Calculated properties

When Au₁₄GaGe in Amm2, No. 38 is calculated with DFT-r2SCAN, the resistivity–mean free path product along the worst axis is 15.2 ×10⁻¹⁶ Ω m². We ran r²SCAN+rVV10 on (NH3)2·H2O in P21/c and found that its hole effective mass along the b axis is 1.6 m_e and its hole band mass in a direction inclined at 14° to [100] is 11 m_e. When Pt₄Cu₅Ag in Pmmm, No. 47 is calculated with DFT-r2SCAN, the Fermi-level DOS including spin-orbit effects is 0.58 per eV per atom. We ran DFT-r2SCAN on Li₂CeScSe₄ in P2/m, No. 10 and found that its average volume per atom is 23.1 A^3/atom. We ran r²SCAN+rVV10 on Ca2EuBi2 in P-3m1 and found that its Ca–Bi nearest-neighbor distance is 3.14 Å and its Eu–Bi nearest-neighbor distance is 3.49 Å. When La₃YCu₂ in Pmc2₁, No. 26 is calculated with DFT-r2SCAN, the principal EFG component V_zz at the Y site is -2.67 ×10²¹ V/m² and the asymmetry parameter of the electric field gradient at Y is 0.13. We ran DFT-r2SCAN on the 193Ir Mössbauer spectrum of Cr₃IrB₃ in Cmcm, No. 63 and found that its Ir isomer shift relative to Ir metal is 0.51 mm/s. When LuNi₂Si₂ in I4/mmm, No. 139 is calculated with DFT-r2SCAN, the ⟨q_Bader⟩(Lu) is 1.71 e, the ⟨q_Bader⟩(Ni) is -0.64 e and the ⟨q_Bader⟩(Si) is -0.22 e. We ran r²SCAN+rVV10 on La₂SnSe in I4₁/amd, No. 141 and found that its K_0 is 59 GPa. We ran DFT-r2SCAN on Pd2PtAl3 in P4/mmm and found that its λ_dip (reflectance) is 520 nm and its reflectance at the dip minimum is 24 %. We ran r²SCAN+rVV10 on C₁₄H₂₀CoSi₂ in P2₁, No. 4 and found that its site-resolved magnetic moment (Co) is 0.82 μ_B. We ran DFT-r2SCAN on Hf₂Ga₅ in P4/mbm, No. 127 and found that its resistivity–mean free path product along the worst axis is 25.5 ×10⁻¹⁶ Ω m². We ran r²SCAN+rVV10 on InTeI in P2₁/c, No. 14 and found that its hole band mass in a direction inclined at 16° to [100] is 0.62 m_e, its hole effective mass along the b axis is 1.4 m_e and its hole effective mass m_h* at 16° from the (001) normal is 2.6 m_e. We ran DFT-r2SCAN on La₂ZnAl₇ in P4mm, No. 99 and found that its Zn–Al nearest-neighbor distance is 2.48 Å, its Al–Al nearest-neighbor distance is 2.56 Å and its La–Al nearest-neighbor distance is 3.30 Å. We ran DFT-r2SCAN on Na6HgCl8 in Fm-3m and found that its average Bader volume of Na is 9.2 Å³, its average Bader volume of Hg is 19.7 Å³ and its average Bader volume of Cl is 34.4 Å³. When ZrNi4Ag in F-43m is calculated with DFT-r2SCAN, the interband imaginary permittivity ε″ at 3 eV is 14 and the interband imaginary permittivity ε″ at 5 eV is 8.3. We ran DFT-r2SCAN on V₅Mn₄Ru in P4/mmm, No. 123 and found that its plasma energy is 3.87 eV, its rms band velocity at the Fermi level is 3.47 ×10⁵ m/s, its ρλ is 13.2 ×10⁻¹⁶ Ω m², its minimum plasma frequency is 3.54 eV, its max. plasma freq. is 4.02 eV and its ρ × λ (best axis) is 11.9 ×10⁻¹⁶ Ω m². When Li₂GeTeO₆ in R3, No. 146 is calculated with DFT-r2SCAN, the single-crystal elastic constant C15 is 5.7 GPa. When Nb₂WSeS₅ in Cm, No. 8 is calculated with r²SCAN+rVV10, the plasma energy is 2.72 eV, the rms band velocity at the Fermi level is 3.13 ×10⁵ m/s, the ρλ is 21.3 ×10⁻¹⁶ Ω m², the minimum plasma frequency is 0.41 eV, the max. plasma freq. is 3.35 eV and the ρ × λ (best axis) is 14.3 ×10⁻¹⁶ Ω m². When YMgIr2Ga2 in P-3m1 is calculated with DFT-r2SCAN, the CIELAB lightness is 79, the colour parameter a* is 1, the b* is 5 and the chroma C* is 5. When Mg4Ag3Bi in R-3m is calculated with DFT-r2SCAN, the principal EFG component V_zz at the Bi site is 27.7 ×10²¹ V/m², the asymmetry parameter of the electric field gradient at Bi is 0.00, the Bi NQCC (absolute value) is 283 MHz and the highest-frequency Bi NQR line is 47.1 MHz. We ran r²SCAN+rVV10 on C₁₂N₂Br₂F₈ in P2₁/c, No. 14 and found that its principal EFG component V_zz at the N site is -11.2 ×10²¹ V/m², its asymmetry parameter of the electric field gradient at N is 0.17, its N NQCC (absolute value) is 5.52 MHz, its highest-frequency N NQR line is 4.38 MHz, its principal EFG component V_zz at the Br site is 83.8 ×10²¹ V/m² and its asymmetry parameter of the electric field gradient at Br is 0.14. We ran DFT-r2SCAN on NaRaY(BO₃)₂ in R3̄, No. 148 and found that its B–O nearest-neighbor distance is 1.37 Å, its Y–O nearest-neighbor distance is 2.23 Å, its Na–O nearest-neighbor distance is 2.38 Å and its Ra–O nearest-neighbor distance is 2.88 Å. We ran DFT-r2SCAN on CaMgAgGe₂ in I4̄m2, No. 119 and found that its resistivity–mean free path product along the worst axis is 26.4 ×10⁻¹⁶ Ω m². We ran DFT-r2SCAN on WFeRuIr in Pmmm, No. 47 and found that its DOS at the Fermi level is 0.60 per eV per atom. When Pt₁₂Ga₃Sb in P4/mmm, No. 123 is calculated with DFT-r2SCAN, the interband imaginary permittivity ε″ at 3 eV is 22 and the interband imaginary permittivity ε″ at 5 eV is 8.1. We ran r²SCAN+rVV10 on CoPd2Se6 in C2/m and found that its Co 3d PDOS at E_F (states/eV/Co atom) is 0.44, its Pd 4d PDOS at E_F (states/eV/Pd atom) is 0.093 and its Se 4p PDOS at E_F (states/eV/Se atom) is 0.28. When Pt₃Ga₂Sn in P2₁/m, No. 11 is calculated with DFT-r2SCAN, the formation energy from the elements is -0.59 eV atom⁻¹. When Sr₄IrZn in C2/c, No. 15 is calculated with DFT-r2SCAN, the plasma energy is 2.32 eV, the rms band velocity at the Fermi level is 3.44 ×10⁵ m/s, the ρλ is 33.6 ×10⁻¹⁶ Ω m², the minimum plasma frequency is 1.81 eV, the max. plasma freq. is 2.81 eV and the ρ × λ (best axis) is 24.0 ×10⁻¹⁶ Ω m². We ran DFT-r2SCAN on ZnMnSnSe₄ in Imma, No. 74 and found that its DOS at the Fermi level is 0.14 per eV per atom. When Sr₂Pd₂Ag in Immm, No. 71 is calculated with DFT-r2SCAN, the Sr 4d PDOS at E_F (states/eV/Sr atom) is 0.30, the Pd 4d PDOS at E_F (states/eV/Pd atom) is 0.11 and the Ag 4d PDOS at E_F (states/eV/Ag atom) is 0.037. When CeInTe₂ in R3̄m, No. 166 is calculated with r²SCAN+rVV10, the formation energy from the elements is -1.14 eV atom⁻¹.